DFT results

HSE06 with spin–orbit coupling predicts that CuBiSCl$_{2}$ (space group Cmcm) has an a-axis electrical conductivity per relaxation time σ/τ of the undoped material at 600 K of 9.7e-05 ×10¹⁸ per Ω m s, an a-axis electrical conductivity per relaxation time σ/τ of the undoped material at 900 K of 0.010 ×10¹⁸ per Ω m s, a b-axis electrical conductivity per relaxation time σ/τ of the undoped material at 600 K of 2e-05 ×10¹⁸ per Ω m s, a b-axis electrical conductivity per relaxation time σ/τ of the undoped material at 900 K of 0.0019 ×10¹⁸ per Ω m s, a conductivity-to-relaxation-time ratio (undoped, c direction, 600 K) of 4.5e-05 ×10¹⁸ per Ω m s and a conductivity-to-relaxation-time ratio (undoped, c direction, 900 K) of 0.0047 ×10¹⁸ per Ω m s.

r2SCAN gives alpha-V$_{2}$Mg$_{2}$O$_{7}$ (space group P2$_{1}$/c) (at T = 600 K) a κ$_{ph}$ of 3.6 W/(m K), a κ$_{lat}$ without phonon-isotope scattering of 3.6 W/(m K), a κ$_{lat}$ (grain size 100 nm) of 2.9 W/(m K), a thermal diffusivity due to phonons of 1.1 mm²/s, a heat capacity at constant volume (C$_{v}$) of 3.19 MJ/(m³ K) and a heat-capacity-weighted phonon–phonon linewidth in per cent of frequency of 3.3.